formula, symmetry, method, result
monoclinic Cd4PdPt6Y4Zn, "Cm, monoclinic", r²SCAN, mean bond length at the Pd site for 11-fold coordination 2.932 Å; mean bond length at the Zn site for 11-fold coordination 2.931 Å
monoclinic Mg4Pd3Pt5Zr4, "Cm, monoclinic", r²SCAN, mean bond length at the Pd site for 11-fold coordination 2.832 Å; mean bond length at the Pt site for 11-fold coordination 2.831 Å